## hydroxylated α-cristobalite SiO<sub>2</sub>(101) (single silanols, 4.9 OH/nm²), reaction O-GaMe2* + N2O → O-GaMe(OMe)* + N2 (oxidant's insertion; following O-H* + GaMe3 → O-GaMe2* + CH4; the grafted Ga is bonded to one O and one OH of the surface), 1.63 nm² cell
transition-state theory on rev-vdW-DF2//r2SCAN+rVV10 results
remark: not checked against measurements
base-10 log of the elementary-step rate constant, in s⁻¹, from the adsorbed initial state at 300 °C: -3.6
base-10 log of the elementary-step rate constant, in s⁻¹, from the adsorbed initial state at 400 °C: -1.2

## β-Si<sub>3</sub>N<sub>4</sub>(0001) functionalized with 6.0 NH<sub>2</sub> and 6.0 NH per square nanometer, reaction N-Zr(C5H5)(NH2)(NMe2)* + NH3 → N-Zr(C5H5)(NH2)2* + HNMe2 (co-reactant's ligand exchange; following N-H* + ZrCp(NMe2)3 → N-Zr(C5H5)(NMe2)2* + HNMe2 and then N-Zr(C5H5)(NMe2)2* + NH3 → N-Zr(C5H5)(NH2)(NMe2)* + HNMe2; the grafted Zr is bonded to one NH of the surface), 1.50 nm² cell
transition-state theory on HSE06-D3(BJ)//r2SCAN+rVV10 results
remark: r2SCAN+rVV10 missed its lab check on barriers
base-10 log of the elementary-step rate constant, in s⁻¹, from the adsorbed initial state at 300 °C: 4.3
base-10 log of the elementary-step rate constant, in s⁻¹, from the adsorbed initial state at 400 °C: 5.5